| formula | space group | case | measured | functional | remark | result |
|---|---|---|---|---|---|---|
| V3Ga3Al2 | Pmmm | - | - | r2SCAN+SOC | - | density of states within about 0.2 eV of the Fermi level 0.672 states/eV per atom |
| V3NbRu2 | P4/mmm | - | - | LDA | - | density of states within about 0.2 eV of the Fermi level 1.087 states/eV per atom |
| CrCo2 | Cmcm | (001) biaxial strain, ε = -2% | - | r2SCAN+rVV10 | - | density of states within about 0.2 eV of the Fermi level 1.033 states/eV per atom; energy relative to the unstrained cell 16.99 meV/atom; mean in-plane stress, positive in tension -14.02 GPa |
| Na2WF6 | Immm | - | - | PBEsol | - | density of states within about 0.2 eV of the Fermi level 0.997 states/eV per atom; shear modulus (Hill average) 33.38 GPa; Young's modulus (Hill average) 84.67 GPa; Poisson's ratio (Hill average) 0.268; longitudinal speed of sound in a polycrystal 4.478 km/s; transverse speed of sound in a polycrystal 2.519 km/s |
| YInSTe | R-3m | - | - | rev-vdW-DF2 | - | density of states within about 0.2 eV of the Fermi level 0.074 states/eV per atom |
| IrSnS4 | P2/m | - | - | r2SCAN+D3(BJ) | - | density of states within about 0.2 eV of the Fermi level 0.443 states/eV per atom; shear modulus (Hill average) 35.95 GPa; Young's modulus (Hill average) 90.23 GPa; Poisson's ratio (Hill average) 0.255 |
| Sn4C5 | C2/m | using the Sn4N5 cell parameters | - | HSE06 | - | density of states within about 0.2 eV of the Fermi level 0.461 states/eV per atom |
| Nb2N | I41/amd | - | - | vdW-DF-cx | - | density of states within about 0.2 eV of the Fermi level 0.517 states/eV per atom |
| AlB2-type HfB2 | - | - | - | PBEsol | - | density of states within about 0.2 eV of the Fermi level 0.103 states/eV per atom |
| Ag4Co | Ibam | +1.5% axial strain in the [100] direction | - | optB88-vdW | - | density of states within about 0.2 eV of the Fermi level 0.720 states/eV per atom; spin polarisation near the Fermi level -60.75 %; largest spin moment on one atom 1.548 μB |
| Re2GaC | P63/mmc | at 5 GPa | - | TASK | - | density of states within about 0.2 eV of the Fermi level 0.702 states/eV per atom |
| Ag7Ga2 | P-3m1 | +2% axial strain in the [0001] direction | - | PBEsol+D3(BJ) | - | density of states within about 0.2 eV of the Fermi level 0.257 states/eV per atom; uniaxial stress, positive in tension 2.025 GPa |
| ZrSeTe | C2/m | - | - | rev-vdW-DF2 | - | density of states within about 0.2 eV of the Fermi level 0.183 states/eV per atom; energy relative to the P1 structure -3.75 meV/atom |
| Mg4CuPdGe2 | P-6m2 | - | - | PBEsol | - | density of states within about 0.2 eV of the Fermi level 0.358 states/eV per atom |
| Hf2VS6 | R-3 | - | - | r2SCAN+rVV10 | doubtful | density of states within about 0.2 eV of the Fermi level 0.357 states/eV per atom |
| Zr2V3Cu | R-3m | - | - | PBEsol | - | density of states within about 0.2 eV of the Fermi level 1.249 states/eV per atom |
| ZrNbSi2As2 | P4mm | - | - | WC | - | density of states within about 0.2 eV of the Fermi level 0.262 states/eV per atom |
| Z-phase NbCrN | - | (100) biaxial strain, ε = +0.8% | - | SOGGA | - | density of states within about 0.2 eV of the Fermi level 0.372 states/eV per atom; energy relative to the unstrained cell 2.249 meV/atom; mean in-plane stress, positive in tension 4.346 GPa |
| NbVRu3Ge2 | R3m | - | - | LDA | - | density of states within about 0.2 eV of the Fermi level 0.126 states/eV per atom |
| TiIr | Pm-3m | - | - | AM05 | - | density of states within about 0.2 eV of the Fermi level 1.697 states/eV per atom |
| Sc2CoAl | P4/mmm | using the Sc2CoIn cell parameters | - | MGGAC | - | density of states within about 0.2 eV of the Fermi level 0.425 states/eV per atom; mean Fermi velocity 4.802 10⁵ m/s; spin polarisation near the Fermi level 0.49 %; largest spin moment on one atom 1.508 μB |
| Fe3Co3Ni2 | P4mm | using the Fe3Co3Pt2 cell parameters | - | r2SCAN | - | density of states within about 0.2 eV of the Fermi level 0.649 states/eV per atom; spin polarisation near the Fermi level -58.49 %; largest spin moment on one atom 3.295 μB |
| Nb3Si2 | P4/mbm | at 10 GPa | - | SCAN | doubtful: the average over energy may be far from the value at the Fermi level itself, and can even change the other way | density of states within about 0.2 eV of the Fermi level 0.614 states/eV per atom |
| Dy2O2Se | P-3m1 | - | ordered moment = 9 μB (for Dy, 1.5 K) | r2SCAN | - | density of states within about 0.2 eV of the Fermi level 1.851 states/eV per atom; spin polarisation near the Fermi level -100 %; largest spin moment on one atom 4.797 μB |